When CsAuNpTe3 (Cmcm) is calculated with r²SCAN+rVV10, the average Bader charge of Cs is 0.77 e, the average Bader charge of Au is -0.39 e, the average Bader charge of Np is 1.70 e and the average Bader charge of Te is -0.69 e.